## HBr adsorbed on hydroxylated tetragonal SrTiO3(001), SrO-ended, with 3.3 OH that bridge two Sr and 3.3 lattice OH per nm², coverage 0.83 per nm², intact
HSE06-D3//r2SCAN+rVV10 results
remark: not checked against measurements; the real surface's reconstruction is left out; the surface is metastable, as it has a lower form; at best metastable, as a reacted form is lower in r2SCAN+rVV10
adsorption energy (negative if bound): -0.44 eV

## hexafluoroacetylacetone (enol) adsorbed on GaN(0001), with NH2 on three in four of the top Ga atoms and NH3 on the rest, coverage 0.95 per nm², intact
RPBE-D3//r2SCAN+rVV10 results
remark: not checked against measurements; the slab has an unscreened polarization field; at best metastable, as a reacted form is lower in r2SCAN+rVV10
adsorption energy (negative if bound): -0.49 eV